crystal	system	method	remark	result
gaseous TaFCl3⁺	singlet, cation of: trichlorofluorotantalum	ωB97X-D3(BJ)	-	Hirshfeld charge on the Ta atom 0.90 e; Hirshfeld charge on the F atom -0.11 e; Hirshfeld charge on each Cl atom 0.07 e
[Mo(OH)4(H2O)2] species in an aqueous medium	octahedral, triplet	ωB97M-V/SMD//B3LYP-D4 with 12 explicit outer waters	-	mean total intrinsic atomic orbital charge on the outer waters -0.01 e
CO* -> C* + O* on Si-terminated Mo3Si(110)	-	harmonic transition-state theory on r²SCAN+rVV10//rev-vdW-DF2	the same calculation in rev-vdW-DF2 missed its lab check on barriers; a much lower path may exist	log10 of the forward rate constant in s⁻¹ (200 °C) -9.7; log10 of the forward rate constant in s⁻¹ (300 °C) -5.9; log10 of the forward rate constant in s⁻¹ (400 °C) -3.3; log10 of the backward rate constant in s⁻¹ (300 °C, per site at unit coverages) 1.1; log10 of the reaction probability per collision from the gas (300 °C) -7.1
reactant complex of the gas-phase reaction Hf(CH3)2Cp2 + Si(O)(OSiH3)2 → Hf(OSi(OSiH3)2(cyclo[CHCHCHCHCH]))(CH3)2Cp	singlet; second reactant: a molecular model of a silanone, which is an Si=O; surface modeled: silica	ωB97X-D3(BJ)	-	entropy at 298 K and 1 bar relative to the separated reactants -184.4 J/(mol K); total Hirshfeld charge on the first reactant's atoms 0.33 e
indium gallium oxide (amorphous, 2 In per 1 Ga)	O atom (bonded to 3 In and 1 Ga; 2.55 Å from the defect) at interstitial H (charge -1; as H on metal; nearest metals In at 1.8 Å, In at 2.2 Å, In at 2.5 Å, In at 3.0 Å and In at 3.2 Å)	DFT (r2SCAN)	such values missed their lab check; a learned potential made the glass; usually not the lowest form at this charge; includes a lasting rearrangement of the glass	quadrupole coupling C_Q of ¹⁷O -3.39 MHz; field-gradient asymmetry η 0.15
bcc Mo(001) / bcc W(001) junction	listed from the bottom up, strained by up to 0.3%, close-packed rows parallel	RPBE	the same calculation in r2SCAN missed its lab check; an idealized interface	work of adhesion (between the lower Mo and the upper W) 6.67 J/m²
single Li adatom on free-standing monolayer h-BN with an H-terminated six-atom ring vacancy (6 rim atoms, one H each)	-	HSE06+rVV10 on r²SCAN+rVV10 geometries	the same calculation in r2SCAN+rVV10 missed its lab check	binding energy (at its deepest site, against the free atom, positive if bound) 0.22 eV; energy relative to the free atom (at the transition state for passing through) 0.36 eV; energy relative to an adatom on the pristine sheet (at its deepest site) -0.08 eV; energy relative to an adatom on the pristine sheet (at the transition state for passing through) 0.50 eV
amorphous SiO2 of ordinary density, built by bond switching	one H2 molecule	PBE0-D3(BJ) on r²SCAN+rVV10 geometries	the same calculation in r2SCAN+rVV10 missed its lab check on average over such films; the glass is a bond-switching model; in some cells what the saddle joins is unconfirmed	barrier to permeation (highest point of the easiest path through the glass, relative to the free gas, median over 5 cells) 0.15 eV; barrier to diffusion (highest point of the easiest path through the glass, relative to the lowest site, median over 5 cells) 0.31 eV